Calculated properties

Ti<sub>4</sub>Ta<sub>2</sub>Al<sub>3</sub>N<sub>3</sub> (space group C2/c, no. 15); DFT (r2SCAN); mean Ti Bader volume 9.9 Å³; mean Ta Bader volume 16.9 Å³; mean Al Bader volume 18.1 Å³; mean N Bader volume 10.5 Å³